crystal & space group & system & theory & remark & result \\
\hline
amorphous Ga2O3 & - & Ga atom (neighbours O at 1.90, 1.90, 1.95, 1.95 and 1.96 Å; nearest metal Ga at 2.97 Å; 3.22 Å from the defect) at interstitial H (charge +1; as a hydroxyl; nearest metals Ga at 2.5 Å, Ga at 2.5 Å, Ga at 2.7 Å, Ga at 2.9 Å and Ga at 3.1 Å) & HSE06 on r2SCAN geometries & such values missed their lab check; a learned potential made the glass & quadrupole coupling C_Q of ⁷¹Ga -6.6 MHz; field-gradient asymmetry η 0.48 \\
otherwise H-terminated Ge(110) & - & those unreacted Ge-H bonds that were held in place (8 per cell) around the step B2H6(g) → BH3* + BH3(g) (at two bonded surface atoms (bare Ge and bare Ge)), in-plane cell area of 1.4 nm² & finite-field PBEsol & not checked against measurements; the product may have lower forms; each bond is taken as a local mode & summed infrared intensity of their stretches (after the step, field normal to the surface) 106 km/mol \\
amorphous Al2O3 on amorphous InGaZn4O7 & - & Al atom (bonded to 3 O at 1.72 to 1.82 Å and 1 N at 1.90 Å; bonded to the added N; 0.6 Å into the amorphous InGaZn4O7 from the interface) at an O vacancy with added N (charge -1; 0.9 Å into the amorphous InGaZn4O7 from the interface) in a stack & HSE06 & one small model of the interface & intrinsic-atomic-orbital (IAO) charge of Al (ground state) 1.20 e \\
niobium nitride & #187 & Na hopping between interstitial positions & r²SCAN & - & Bader charge of Na (in the lowest state) 0.68 e; magnetic moment of Na (in the lowest state) 0 μB; relaxation volume (in the lowest state) 14.0 Å³; shortest Na-N distance (in the lowest state) 1.91 Å; shortest Na-Nb distance (in the lowest state) 2.35 Å \\
chlorinated α-Al$_2$O$_3$ (0001), terminal Cl at 5.1 nm⁻², bridging OH at 5.1 nm⁻² & - & surface Al atom (bonded to 3 O and Cl, and to O of the adsorbate; 1.9 Å below the adsorbate-free surface's top heavy atom; one of 2 alike) beside the adsorbed product of the step O-H* + Ti(OiPr)4 → O-Ti(OiPr)3* + iPrOH, 0.73 nm⁻² coverage & HSE06 ΔSCF on r2SCAN+rVV10 geometries & its lab check passed, but had no case like this; the product may have lower forms & core-level Al 2p3/2 binding-energy shift (relative to the substrate's own line) 0.29 eV \\
bare MgO(100) & - & ordered monolayer of the amine C10H6F17N (R-NH2 → RNH2*, R = 1H,1H,2H,2H-perfluorodecyl), 3.79 molecules per nm², 2 per cell & optB88-vdW on rev-vdW-DF2 geometries & this kind of calculation missed its lab check; such changes were mostly too negative & change in work function on coating (the step in the vacuum level, with no band bending) -0.41 eV \\
the gas-phase dissociation Y(NH2)(NMe2)2 → Y(NH2)(NMe2) + NMe2 & - & - & PBE0-D3(BJ)//ωB97X-D3(BJ) & not checked against measurements & bond dissociation energy at 0 K 3.42 eV \\
amorphous In-Ga-O with In:Ga = 1:5 & - & O atom (bonded to 3 Ga; 2.97 Å from the defect) at an O vacancy holding one H (charge +1; as H on metal; the missing O was bonded to 4 Ga; nearest metals Ga at 1.9 Å, Ga at 2.2 Å, Ga at 2.3 Å, Ga at 2.5 Å and Ga at 3.3 Å) & r²SCAN & not checked against measurements; a learned potential made the glass; without the cell's charged background, about 0.2 eV higher per unit of positive charge; with the core hole its sign may differ & initial-state O 1s binding-energy shift (relative to its element's mean in the defect-free film) 0.36 eV; initial-state O 1s binding-energy shift (relative to the same atom without the defect) -0.19 eV \\
bixbyite indium oxide & #206 & interstitial F atom (F$_{i}$), spin-polarized, total moment 2 μB at charge state +1 and 1 μB at charge state 0 & HSE06 & the same atoms are lower as another defect; such energies were too low in their lab check & vertical emission energy if radiative (electron capture at charge +1) 1.37 eV \\
the reaction SiH(CH3)3* → Si(CH3)3* + H* on Mo(110) precovered with 10.7 O per nm² & - & 1.12 nm² cell & harmonic transition-state theory on rev-vdW-DF2 & this method missed its lab check on clean surfaces' barriers; the layer has a lower arrangement that the search missed; the barrier may be too high, as the path starts above the reactants' lowest state; the saddle has no imaginary mode on a rigid slab; any barrier to entering the layer is left out; may be too fast, as any rise to the separated fragments isn't counted & log10 of the reaction probability per collision from the gas (300 °C, if the layer doesn't block it) -2.4 \\
Ni2Al3 & P-3m1 & Fe migration by the vacancy mechanism, on Al's site, paired with a vacancy of Al & PBEsol on r2SCAN geometries & not checked against measurements; activation energies built on it missed their lab check & migration barrier (within the (001) plane) 0.95 eV; upper bound on the migration barrier (in all three dimensions) 1.07 eV; top of the highest hop in which the guest moves (above the lowest guest-vacancy pair) 1.07 eV \\
MgSe$_4$Zn$_3$ & #215 & interstitial Al atom (Al$_{i}$), ordered alloy, chemical potentials referenced to the elemental phases & HSE06 & a lower state may be missing; not checked against measurements & formation energy with Fermi level in mid gap 1.85 eV; most stable charge with Fermi level in mid gap 3 e; formation energy with Fermi level at valence band top (charge +3) -2.11 eV \\